Calculated properties

Mo1 W1 Zr1 (space group Imma), ε_biax = -0.5% in the (001) plane by MACE-MPA-0 (machine-learned potential) -> energy relative to the unstrained cell 0.753 meV/atom, mean in-plane stress, positive in tension -1.309 GPa